Calculations on conversion of the ring species cyclo[CCHCH(O)CHCH]* to cyclo[CCCHCH(O)CH]* with release of H* onto Ir(100) with RPBE//rev-vdW-DF2 (remark: not checked against measurements) yield a reaction energy (each species adsorbed separately) of -0.04 eV.

Calculations on the ligand transfer F* + Al(C2H5)3 → C2H5* + AlF(C2H5)2, which hands C2H5 to a top Al atom (originally bonded to 6 F) on (01-12) surface of α-AlF3 at its hexacoordinate site (surface unit cell of 1.92 nm²) with r²SCAN+rVV10 (remark: not checked against measurements; the product has a lower form) yield a reaction energy (from the most strongly bound state found to the separated products) of 3.17 eV.

Calculations on the etch step Cl(g) → Cl (on the site's own Si and its neighbour Si), with the surface's Si-Si (the named bond) parted (the first reaction of Cl• near the Si-Si dimer bond of (*Si)2(*SiCl)SiCl; doped with As; As in place of a subsurface Si, two bonds from the site) on (2×1)-reconstructed Si(100) surface with each dimer atom capped by a single Cl (1.18 nm² supercell) with HSE06-D3(BJ)//r²SCAN+rVV10 (remark: not checked against measurements; a state is metallic, and so sensitive to the k-mesh; for very heavy doping, and the dopant's effect is uncertain by about 0.1 eV; its electronic state is in doubt; without the halogen atom's spin-orbit coupling) yield a reaction energy (from the separated reactants to the product) of -2.41 eV.

Calculations on the reaction GeH4(g) → GeH3* + H* (dissociative adsorption; GeH3 goes to the Al adatom and H to the N rest atom) at an adatom and the nearest rest atom (bare Al and bare N) on clean AlN(000-1) surface with aluminum adatoms in a (2×2) arrangement (surface cell area 1.00 nm²) with rev-vdW-DF2//r²SCAN+rVV10 (remark: not checked against measurements; other bonds change too; the product isn't quite the equation's) yield a reaction energy (from the separated reactants to the product) of -1.98 eV.